DFT results

## ordered In0.5GaAl0.5O3 [Cm], at 6 GPa
PW91 results
CBM effective mass: 0.24 mₑ

## Ba2SrTi3O9 [Cmmm], +1.2% [100] uniaxial strain
AM05 results
CBM effective mass: 0.56 mₑ

## PbSnSSe [Pm], (001)-plane biaxial strain: -3%, cell clamped out of plane
DFT-LDA results
remark: doubtful: the gap is so narrow that the bands may be inverted
CBM effective mass: 0.21 mₑ

## HfSiO4 [Cmmm], under +1.5% shear between [010] and [100]
SCAN results
CBM effective mass: 0.56 mₑ

## Ta3BiN4O4 [Cm]
DFT (PBEsol) results
CBM effective mass: 1.29 mₑ

## HfSn3O8 [C2/m], +1.6% biaxial strain in the (001) plane
DFT (PBE) results
CBM effective mass: 0.26 mₑ

## spinel Y2CdS4 [Fd-3m], +1% biaxial strain parallel to (001)
vdW-DF-cx results
CBM effective mass: 0.22 mₑ

## GaB3P4 [P-43m]
TPSS results
CBM effective mass: 0.24 mₑ

## CsRbO [F-43m]
r2SCAN meta-GGA results
CBM effective mass: 0.36 mₑ

## ordered Cd0.8Hg0.2Te [Imm2], +1% [100] uniaxial strain
DFT-LDA results
CBM effective mass: 0.03 mₑ

## ZrPtS2Se2, sheet, in-plane strain: +0.8%, biaxial
DFT (PBEsol) results
remark: doubtful: the k-points may have missed a band edge, or a crossing of bands
CBM effective mass: 0.44 mₑ

## erniggliite (Tl2As2SnS6)
DFT (PBE) results
CBM effective mass: 0.50 mₑ

## monoclinic CsH2PO4 [P21/m]
revPBE+D3(BJ) results
CBM effective mass: 0.48 mₑ

## Ag3Br2I [P-6m2]
DFT (PBEsol) results
remark: doubtful: the gap is so narrow that the bands may be inverted
CBM effective mass: 0.16 mₑ

## TaVMoO8 [Cm]
DFT (PBEsol) results
CBM effective mass: 1.12 mₑ

## BaGeMoO6 [P312]
DFT (PBE) results
CBM effective mass: 0.80 mₑ

## MgInS2I [P2/m]
PBE+D3(BJ) results
CBM effective mass: 0.18 mₑ

## ordered In0.75Ga0.25Se0.5S0.5 [P3m1]
PBE+D3(BJ) results
CBM effective mass: 0.13 mₑ

## LaScO3 [P3m1], at 8 GPa
mBJ results
remark: doubtful
CBM effective mass: 1.58 mₑ

## ordered Na0.75Li0.25Br [P-43m]
vdW-DF results
CBM effective mass: 0.42 mₑ

## RbLaS2 [R-3m], +0.8% [0001] uniaxial strain
DFT (PBE) results
CBM effective mass: 0.66 mₑ

## ordered Sc0.25In0.25Al0.25Ga0.25N [Imma], (010)-plane biaxial strain: +1.6%, cell clamped out of plane
DFT (PBEsol) results
CBM effective mass: 0.20 mₑ

## GeSi5C6 [P3m1]
GFN1-xTB (tight binding) results
CBM effective mass: 0.64 mₑ

## ordered CdS0.6Te0.4 [I-4m2]
PBEsol+D3(BJ) results
CBM effective mass: 0.08 mₑ

## LaYAl2O6 [I-42m]
DFT (PBE) results
CBM effective mass: 0.65 mₑ

## LaYSc2O6 [Cm], +0.75% [100] uniaxial strain
r2SCAN meta-GGA results
CBM effective mass: 1.40 mₑ

## ordered W0.5Mo0.5S2, sheet, in-plane strain: +0.75%, biaxial
GFN1-xTB (tight binding) results
CBM effective mass: 0.47 mₑ

## β-GaAlO3, -0.8% [100] uniaxial strain
DFT (PBEsol) results
CBM effective mass: 0.31 mₑ

## CSnO4 [P21]
DFT (PBE) results
CBM effective mass: 0.49 mₑ

## BiSbSeTe2, sheet, in-plane strain: -3%, biaxial
DFT (PBEsol) results
CBM effective mass: 0.10 mₑ

## MgSnO2 [P4mm]
rev-vdW-DF2 results
remark: doubtful
CBM effective mass: 0.53 mₑ

## ScGe2SbS5 [P3m1]
DFT-LDA results
CBM effective mass: 0.76 mₑ